Computed values

r2SCAN meta-GGA predicts that Si-site Er (ErSi) in alpha-trisilicon tetranitride [P31c, No. 159] (Wyckoff position 6c, coordinated by 4 N at an average distance of 1.74 Å) (remark: this charge state isn't settled) has an erbium Bader net charge at a total defect charge of -3 of 1.96 e.
r²SCAN+rVV10 predicts that Al-site Er (ErAl) in B3 aluminium antimonide has an erbium Bader net charge at a total defect charge of 0 of 1.61 e.